[r2SCAN] Hf2ZrN (Cmmm), (100) surface, 9.6 Å film: DOS within ~0.2 eV of EF = 0.656 states/eV per atom
[PBEsol] Cu₄GaTe₅ (R3m, #160), (112̄0) surface, 4.2-Å-thick slab (remark: doubtful): DOS within ~0.2 eV of EF = 0.606 states/eV per atom
[HSEsol] SrIn₅ (P6/mmm, #191), (101̄0) surface, 17.9-Å-thick slab: DOS within ~0.2 eV of EF = 0.505 states/eV per atom
[r2SCAN] NbMo₄ (I4/m, #87), (100) surface, 3.5-Å-thick slab: DOS within ~0.2 eV of EF = 0.976 states/eV per atom